First-principles data

| Compound | Case | Functional | Remark | ΔE_ads relative to the clean surface (positive = weaker adsorption) [eV] |
|---|---|---|---|---|
| iridium acetylacetonate Ir(acac)3 on iridium (111) precovered with aluminum at 11.2 atoms/nm² | 1.61 nm² cell, acac: acetylacetonate | rev-vdW-DF2 | this method missed its lab check on clean surfaces; the search may have missed a lower arrangement of the layer; it binds differently on the clean surface | 1.63 |
| OH adsorbed on Rh(111) precovered with 1.9 acac per nm² | 1.57 nm² cell, acac: acetylacetonate | rev-vdW-DF2 | this method missed its lab check on clean surfaces; the clean surface's cell may differ in width | -0.15 |
| Al(CH3)2 adsorbate on the NiAl(110) slab with mixed Al–Ni termination and a pre-existing adlayer of 8.5 CO units per nm² | 0.94 nm² cell | RPBE//rev-vdW-DF2 | the same calculation in rev-vdW-DF2 missed its lab check on clean surfaces; it binds differently on the clean surface | 0.64 |
| atomic H coadsorbed with 2.5 preadsorbed CN per nm² on Ru(0001) | 1.59 nm² cell | r²SCAN+rVV10//rev-vdW-DF2 | the same calculation in rev-vdW-DF2 missed its lab check on clean surfaces; the clean surface's cell may differ in width | 0.04 |
| atomic O adsorbed on Mo(110) precovered with 1.7 PhEt per nm² | 1.75 nm² cell, PhEt: ethylbenzene | optB88-vdW//rev-vdW-DF2 | the same calculation in rev-vdW-DF2 missed its lab check on clean surfaces; the search may have missed a lower arrangement of the layer; the clean surface's cell may differ in width | -0.06 |
| Co(CO)3(NO)(ads) on (Co,Si)-terminated CoSi(100) with Cl preadsorbed at 6.8 nm⁻² | 1.17 nm² cell | optB88-vdW//rev-vdW-DF2 | the same calculation in rev-vdW-DF2 missed its lab check on clean surfaces; the surface itself rearranges; a bond is so stretched that an adsorbate may be little more than its pieces; the layer rearranges into a higher form than its reference, and a lower one may exist; a pose with a barely broken bond is lower; an adsorbed state may be short-lived; it may split as it lands | 0.48 |